{"compound": "pristine GaN (10-10) facet", "system": "F atom (bonded to Si; one of 2 alike) of intact adsorbed SiF4, adsorption density 1.01 nm⁻²", "method": "r²SCAN ΔSCF on r²SCAN+rVV10 geometries", "remark": "its lab check passed, but had no case like this; partly dissociated, with a bond stretched by over 18%", "F 1s BE (vs. E_vac of the adsorbate-free surface, one-point calibration to experiment) [eV]": 691.50}
{"compound": "adsorbate-free Co(0001)", "system": "F atom (in F5W; bonded to W, and to Co of the surface; F-W 2.01 Å, F-surface Co 2.09 Å; one of 2 alike) of the adsorbed product of the step WF6 → WF5* + F*, adsorption density 1.19 nm⁻²", "method": "RPBE ΔSCF on r²SCAN+rVV10 geometries", "remark": "its lab check passed, but had no case like this; the product may have lower forms", "F 1s BE (vs. EF, one-point calibration to experiment) [eV]": 683.85}
{"compound": "clean amorphous Al2O3 surface", "system": "F atom (bonded to W; one of 4 alike) of intact adsorbed WF6, adsorption density 0.90 nm⁻²", "method": "PBEsol ΔSCF on r²SCAN+rVV10 geometries", "remark": "its lab check passed, but had no case like this; one small patch, and a learned potential made the glass; partly dissociated, with a bond stretched by over 18%; at best metastable, as a reacted form is lower; less sure, as electrons probably drifted into a level that the hole pulls down", "F 1s BE (vs. E_vac of the adsorbate-free surface, one-point calibration to experiment) [eV]": 691.64}
{"compound": "clean Si0.5Ge0.5(100)-p(2×2) with buckled dimers", "system": "F atom (bonded to Si of the surface) of reacted NF3 (split into FN (on Ge and Si), F (on Si) and F (on Ge)), adsorption density 0.82 nm⁻²", "method": "PBEsol ΔSCF on r²SCAN+rVV10 geometries", "remark": "one random arrangement of the alloy; other products may be lower", "F 1s BE (vs. E_vac of the adsorbate-free surface, one-point calibration to experiment) [eV]": 690.26}
{"compound": "pristine TiN (100) facet", "system": "F atom (bonded to Ti of the surface; one of 2 alike) of the adsorbed product of the step WF5* → WF4* + F* (earlier: WF6 dissociates at its bond to F), adsorption density 0.86 nm⁻²", "method": "PBEsol ΔSCF on r²SCAN+rVV10 geometries", "remark": "its lab check passed, but had no case like this; the product may have lower forms", "F 1s BE (vs. EF, one-point calibration to experiment) [eV]": 683.92}
{"compound": "adsorbate-free Ta(110)", "system": "F atom (bonded to 3 Ta of the surface) of reacted HF (split into F (on Ta) and H (on Ta)), adsorption density 0.81 nm⁻²", "method": "r²SCAN ΔSCF on r²SCAN+rVV10 geometries", "remark": "its lab check passed, but had no case like this; other products may be lower", "F 1s BE (vs. EF, one-point calibration to experiment) [eV]": 685.34}
{"compound": "fluorinated monoclinic HfO2(-111), with 18.3 F per nm²", "system": "surface F atom (bonded to Hf; 0.4 Å below the adsorbate-free surface's top heavy atom; one of 2 alike) beside intact adsorbed acetone, coverage 0.76 per nm²", "method": "r²SCAN ΔSCF on r²SCAN+rVV10 geometries", "remark": "its lab check passed, but had no case like this; the surface is metastable, as it has a lower form; a bond of the surface opens", "F 1s BE (vs. E_vac of the adsorbate-free surface, one-point calibration to experiment) [eV]": 691.18}
{"compound": "pristine InP (110) facet", "system": "F atom (in F5W; bonded to W; F-W 1.88 Å) of the adsorbed product of the step WF6 → WF5* + F*, adsorption density 0.68 nm⁻²", "method": "HSE06 ΔSCF on r²SCAN+rVV10 geometries", "remark": "its lab check passed, but had no case like this; the product may have lower forms; less sure, as electrons probably drifted into a level that the hole pulls down", "F 1s BE (vs. E_vac of the adsorbate-free surface, one-point calibration to experiment) [eV]": 689.28}
{"compound": "F-terminated α-cristobalite SiO2(101) (4.9 F/nm²)", "system": "surface F atom (bonded to Zr of the adsorbate; 0.4 Å above the adsorbate-free surface's top heavy atom) beside reacted Zr(NMe2)4 (split into C6H18FN3Zr (with F from the slab, on O and Si) and C2H6N (on Si)), adsorption density 0.61 nm⁻²", "method": "r²SCAN ΔSCF on r²SCAN+rVV10 geometries", "remark": "its lab check passed, but had no case like this; other products may be lower", "F 1s BE (vs. E_vac of the adsorbate-free surface, one-point calibration to experiment) [eV]": 690.68}
{"compound": "fluorinated wurtzite ZnO(10-10) with 11.9 F per nm²", "system": "F atom (bonded to 2 Zn of the surface) of reacted ClF3 (split into ClF2 (on O and Zn) and F (on Zn)), adsorption density 0.75 nm⁻²", "method": "r²SCAN ΔSCF on r²SCAN+rVV10 geometries", "remark": "its lab check passed, but had no case like this; the surface is metastable, as it has a lower form; other products may be lower", "F 1s BE (vs. E_vac of the adsorbate-free surface, one-point calibration to experiment) [eV]": 691.28}
{"compound": "pristine GaAs (110) facet", "system": "F atom (bonded to As of the surface) of reacted F2 (split into F (on As) and F (on Ga)), adsorption density 0.74 nm⁻²", "method": "r²SCAN ΔSCF on r²SCAN+rVV10 geometries", "remark": "its lab check passed, but had no case like this; other products may be lower", "F 1s BE (vs. E_vac of the adsorbate-free surface, one-point calibration to experiment) [eV]": 689.38}
{"compound": "(2×1)-reconstructed Ge(100) surface with one Ge–OH and one Ge–H per dimer, all Ge–OH on the same side of the row", "system": "F atom (in F5W; bonded to W; accepting an H bond from O; one of 4 alike) of the adsorbed product of the step O-H* + WF6 → O-WF5* + HF, adsorption density 0.78 nm⁻²", "method": "PBEsol ΔSCF on r²SCAN+rVV10 geometries", "remark": "its lab check passed, but had no case like this; the product may have lower forms; less sure, as electrons probably drifted into a level that the hole pulls down", "F 1s BE (vs. E_vac of the adsorbate-free surface, one-point calibration to experiment) [eV]": 690.24}